DFT results

r²SCAN run on Ti3B2 (titanium boride) (Pnnm) finished: atomic volume = 12.0 Å^3/atom
r2SCAN+rVV10 run on SnWO5 (tin tungsten oxide) (P4/nmm) finished: ΔH_f = -1.96 eV per atom